Q: What does DFT-r2SCAN give for the (110) facet of cubic K2Ge2O3 (No. 199) (remark: may be polar)?
A: The surface energy is 0.56 J/m2.

Q: What does DFT-r2SCAN give for the (100) facet of cubic LiAuAl2 (No. 225)?
A: The surface energy is 0.52 J/m2.

Q: What does DFT-r2SCAN give for the (101) facet of triclinic In4B9Se9 (No. 2) (remark: perhaps lowered by a distortion)?
A: The surface energy is 0.10 J/m2.

Q: What does DFT-PBEsol give for the (31-1) facet of monoclinic Nb2Tc2C3 (No. 12)?
A: The surface energy is 1.72 J/m2.

Q: What does DFT-r2SCAN give for the (100) surface of Sr2GeI2 (C2/m)?
A: The surface energy is 0.22 J/m2.

Task: estimate the r²SCAN+rVV10 result for the (101) surface of Cs2TlAs7 (P212121).
Answer: surface energy 0.26 J/m2

Task: estimate the DFT-r2SCAN result for the (131) facet of orthorhombic Ba2Mn3GaAs4 (No. 21).
Answer: surface energy 0.52 J/m2

Task: estimate the DFT-r2SCAN result for the (101) facet of tetragonal CaTiAu2Sn2 (No. 122) (remark: may be polar).
Answer: surface energy 1.19 J/m2

Task: estimate the r²SCAN+U result for the (021) facet of monoclinic K2ZnV2O7 (No. 15).
Answer: surface energy 0.43 J/m2

Q: What does DFT-r2SCAN give for the (41-50) facet of rhombohedral BaSnF6 (No. 148)?
A: The surface energy is 0.35 J/m2.

Task: estimate the DFT-r2SCAN result for the (111) facet of tetragonal Pt2TiO6 (No. 136) (remark: may be polar).
Answer: surface energy 1.78 J/m2

Q: What does r²SCAN+rVV10 give for the (001) facet of orthorhombic K3AgAl4O8 (No. 19)?
A: The surface energy is 1.46 J/m2.

Q: What does DFT-PBEsol give for the (10-1) facet of monoclinic Ni5CoS4 (No. 5) (spin-paired calculation)?
A: The surface energy is 1.02 J/m2.

Q: What does DFT-r2SCAN give for the (111) facet of orthorhombic Pb2TeS (No. 31)?
A: The surface energy is 0.20 J/m2.

Q: What does r²SCAN+rVV10 give for the (210) facet of cubic RhPS (No. 198)?
A: The surface energy is 2.01 J/m2.

Q: What does DFT-r2SCAN give for the (210) facet of orthorhombic Ge3As4 (No. 62) (remark: perhaps lowered by a distortion)?
A: The surface energy is 0.46 J/m2.